Formula; Symmetry; System; Theory; Result
YGa2; P6/mmm; -1.5% uniaxial strain along [0001]; r²SCAN; "density of states within about 0.2 eV of the Fermi level 0.359 states/eV per atom; mean Fermi velocity 6.868 10⁵ m/s; energy relative to the unstrained cell 2.050 meV/atom"
ScNbSe4; P-6m2; -; PBE+D3(BJ); density of states within about 0.2 eV of the Fermi level 1.026 states/eV per atom